Task: estimate the AM05 result for cubic CrPb4 (Im-3m) (remark: not the ground state).
Answer: lowest ω_opt(Γ) (< 0 if imaginary) -33.98 cm-1

Q: What does r2SCAN meta-GGA give for trigonal BaMnWO6 (P312) (uniaxial strain ε = -2% along [11-20])?
A: The lowest ω_opt(Γ) (< 0 if imaginary) is 67.68 cm-1.

Task: estimate the r²SCAN+D3(BJ) result for alpha-N (Pa-3) (at a pressure of 4.5 GPa) (remark: doubtful: two programs disagree under rVV10).
Answer: lowest ω_opt(Γ) (< 0 if imaginary) 60.49 cm-1

Task: estimate the r2SCAN meta-GGA result for monoclinic In3AlSb2As2 (C2) (at a pressure of 2 GPa).
Answer: lowest ω_opt(Γ) (< 0 if imaginary) 48.30 cm-1

Task: estimate the r2SCAN meta-GGA result for In5GaP6 (P-4m2).
Answer: lowest ω_opt(Γ) (< 0 if imaginary) 50.11 cm-1 and lattice thermal conductivity perpendicular to the c axis at room temperature 40.49 W/m·K

Task: estimate the r2SCAN meta-GGA result for tetragonal Cd4S3Se (I4/mmm).
Answer: lowest ω_opt(Γ) (< 0 if imaginary) 52.20 cm-1

Q: What does r2SCAN meta-GGA give for rhombohedral In5PAsSb3 (R3m)?
A: The lowest ω_opt(Γ) (< 0 if imaginary) is 27.49 cm-1.

Task: estimate the SevenNet-l3i5 (machine-learned potential) result for tetragonal Cu4TeSe5 (I4/m).
Answer: lowest ω_opt(Γ) (< 0 if imaginary) 51.32 cm-1

Q: What does PET-OMat-S (machine-learned potential) give for orthorhombic ErCoCu (Imma)?
A: The lowest ω_opt(Γ) (< 0 if imaginary) is 92.96 cm-1.

Task: estimate the GGA-PBEsol result for trigonal Y2Zn6Mg (P-3m1).
Answer: lowest ω_opt(Γ) (< 0 if imaginary) 80.90 cm-1

Task: estimate the r2SCAN meta-GGA result for LaYTa2O8 (P2) (+1.2% biaxial strain in the (001) plane).
Answer: lowest ω_opt(Γ) (< 0 if imaginary) 91.46 cm-1, ⟨ε∞⟩ 4.307 and long-wavelength refractive index n∞ averaged over polarisation directions 2.075

Q: What does GGA-PBEsol give for rhombohedral Ga2Al5P4Sb3 (R3m) (biaxially strained by +3% in the (11-20) plane)?
A: The lowest ω_opt(Γ) (< 0 if imaginary) is 33.71 cm-1.